Simulation summary

When SiSn in C2/c (-1% biaxial strain in the (001) plane) is calculated with GGA-PBE, the energy relative to the unstrained cell is 1.732 meV/atom and the mean in-plane stress, positive in tension is -1.020 GPa.
We ran SevenNet-l3i5 (machine-learned potential) on LuAl₃O₆ in No. 146 (+0.75% equibiaxial strain in (11-20)) and found that its energy relative to the unstrained cell is 1.121 meV/atom and its mean in-plane stress, positive in tension is 2.432 GPa.
We ran GGA-PBE on α-lithium aluminum oxide in No. 166 (ε_biax = +2% in the (0001) plane, all other strains zero) and found that its energy relative to the unstrained cell is 8.941 meV/atom and its mean in-plane stress, positive in tension is 8.812 GPa.
We ran MACE-MPA-0 (machine-learned potential) on Fe₁₃Mn₃ in No. 123 (+1.5% equibiaxial strain in (001)) and found that its energy relative to the unstrained cell is 3.015 meV/atom and its mean in-plane stress, positive in tension is 2.799 GPa.
When TaTi₃Si₄ in No. 47 (uniaxial strain ∥ [100]: +3%, transverse dimensions constant) is calculated with PET-OMat-S (machine-learned potential), the energy relative to the unstrained cell is 9.631 meV/atom and the uniaxial stress, positive in tension is 6.517 GPa.
We ran Stillinger-Weber (force field) on Zn₃CdS₂SeTe in No. 8 (+1.5% equibiaxial strain in (001)) and found that its energy relative to the unstrained cell is 4.378 meV/atom and its mean in-plane stress, positive in tension is 1.921 GPa.
We ran PET-MAD-S 1.6 (machine-learned potential) on Cu2In2SSe3 in C2 (+4.5% biaxial strain in the (100) plane) and found that its energy relative to the unstrained cell is 15.21 meV/atom and its mean in-plane stress, positive in tension is 2.208 GPa.
We ran GGA-PBE on La₂YLuO₆ in No. 6 (under uniaxial strain of -3% in the [100] direction) and found that its energy relative to the unstrained cell is 4.598 meV/atom and its uniaxial stress, positive in tension is -3.159 GPa.
When ferroelectric orthorhombic zirconium dioxide (under uniaxial strain of -3% in the [010] direction) is calculated with PET-MAD-S 1.6 (machine-learned potential), the energy relative to the unstrained cell is 9.478 meV/atom and the uniaxial stress, positive in tension is -8.762 GPa.
We ran GGA-PBE on Sr₂Hf₇O₁₆ in No. 148 (-2.25% equibiaxial strain in (0001)) and found that its energy relative to the unstrained cell is 14.66 meV/atom and its mean in-plane stress, positive in tension is -8.201 GPa.
We ran PET-OMat-S (machine-learned potential) on Y₂Sc₃N₅ in No. 12 (shear strain of +3.6% between the [001] and [010] directions) and found that its energy relative to the unstrained cell is 6.600 meV/atom and its shear stress is 4.586 GPa.
When LaAlO₃ (LAO) in No. 74 (shear strain of +2.25% between the [100] and [010] directions) is calculated with SevenNet-0 (machine-learned potential), the energy relative to the unstrained cell is 1.315 meV/atom and the shear stress is 2.022 GPa.
We ran CHGNet 0.3.0 (machine-learned potential) on Ga₂AlP₃ in No. 156 (+1% equibiaxial strain in (0001)) and found that its energy relative to the unstrained cell is 1.284 meV/atom and its mean in-plane stress, positive in tension is 1.021 GPa.
We ran PET-OMat-S (machine-learned potential) on MnP-type NiSi in Pnma (+2% uniaxial strain along [001]) (remark: doubtful: it relaxed to a cell whose proportions differ from the given one's by over 8%) and found that its energy relative to the unstrained cell is 1.680 meV/atom and its uniaxial stress, positive in tension is 2.154 GPa.
We ran GGA-PBEsol on YSc₂In₂N₅ in No. 71 (-1% equibiaxial strain in (100)) and found that its energy relative to the unstrained cell is 3.322 meV/atom and its mean in-plane stress, positive in tension is -4.131 GPa.
We ran GGA-PBE on rutile tin dioxide (ε_biax = +2% in the (001) plane, all other strains zero) and found that its energy relative to the unstrained cell is 9.345 meV/atom and its mean in-plane stress, positive in tension is 6.122 GPa.
When TaNb₂P₃ in No. 43 (shear strain of +1.5% between the [010] and [001] directions) is calculated with MACE-MPA-0 (machine-learned potential), the energy relative to the unstrained cell is 1.214 meV/atom and the shear stress is 1.672 GPa.
We ran r2SCAN meta-GGA on InBSb₂ in No. 115 (uniaxial strain ∥ [001]: +3%, transverse dimensions constant) and found that its energy relative to the unstrained cell is 7.993 meV/atom and its uniaxial stress, positive in tension is 3.246 GPa.
We ran MEAM (force field) on FeCo₃ in No. 65 (ε_biax = +2.4% in the (001) plane, all other strains zero) and found that its energy relative to the unstrained cell is 17.87 meV/atom and its mean in-plane stress, positive in tension is 10.67 GPa.
When tetragonal BTO in No. 99 (under uniaxial strain of -0.8% in the [001] direction) is calculated with GGA-PBE, the energy relative to the unstrained cell is 0.205 meV/atom and the uniaxial stress, positive in tension is -0.443 GPa.
When In₂GaAlSb₄ in No. 25 (uniaxial strain ∥ [010]: +3%, transverse dimensions constant) is calculated with PET-MAD-S 1.6 (machine-learned potential), the energy relative to the unstrained cell is 7.180 meV/atom and the uniaxial stress, positive in tension is 2.357 GPa.
We ran EAM (force field) on Ti₂CuAl₃ in No. 8 (+1.5% equibiaxial strain in (010)) and found that its energy relative to the unstrained cell is 1.807 meV/atom and its mean in-plane stress, positive in tension is 1.106 GPa.
We ran r2SCAN meta-GGA on Mg₆SeTe₅ in No. 65 (+0.8% equibiaxial strain in (001)) and found that its energy relative to the unstrained cell is 1.015 meV/atom and its mean in-plane stress, positive in tension is 0.793 GPa.
We ran PBE+D3(BJ) on HfPtS₄ in No. 10 (+1% equibiaxial strain in (100)) and found that its energy relative to the unstrained cell is 1.632 meV/atom and its mean in-plane stress, positive in tension is 1.429 GPa.
When 1T-HfSe2 in P-3m1 (+3% biaxial strain in the (0001) plane, other dimensions held) is calculated with PBE+rVV10L, the energy relative to the unstrained cell is 18.20 meV/atom and the mean in-plane stress, positive in tension is 3.608 GPa.
We ran PET-OMat-S (machine-learned potential) on Si4CGe3 in Amm2 (-0.8% uniaxial strain along [010]) and found that its energy relative to the unstrained cell is 0.605 meV/atom and its uniaxial stress, positive in tension is -1.338 GPa.
We ran PET-MAD-S 1.6 (machine-learned potential) on TaNbMoSi₆ in No. 3 (under uniaxial strain of +1% in the [001] direction) and found that its energy relative to the unstrained cell is 1.423 meV/atom and its uniaxial stress, positive in tension is 3.217 GPa.
We ran MACE-MPA-0+D3(BJ) (machine-learned potential) on α-cristobalite silica (shear strain of +1.5% between the [110] and [001] directions) and found that its energy relative to the unstrained cell is 0.678 meV/atom and its shear stress is 1.034 GPa.
We ran PET-OMat-S (machine-learned potential) on CaCu5-type LaCo5 in P6/mmm (-1.2% biaxial strain in the (11-20) plane) and found that its energy relative to the unstrained cell is 1.795 meV/atom and its mean in-plane stress, positive in tension is -1.795 GPa.
We ran GGA-PBEsol on Mg₂CdZnO₄ in No. 156 (ε_biax = +2% in the (11-20) plane, all other strains zero) and found that its energy relative to the unstrained cell is 8.243 meV/atom and its mean in-plane stress, positive in tension is 4.954 GPa.
We ran MACE-MPA-0 (machine-learned potential) on WMoN2 in Pmm2 (-3% biaxial strain in the (100) plane, other dimensions held) and found that its energy relative to the unstrained cell is 65.29 meV/atom and its mean in-plane stress, positive in tension is -38.98 GPa.
We ran GGA-PBE on Sn₃S₂Se in No. 164 (shear strain of +1.8% between the [0001] and [1-100] directions) and found that its energy relative to the unstrained cell is 1.187 meV/atom and its shear stress is 0.813 GPa.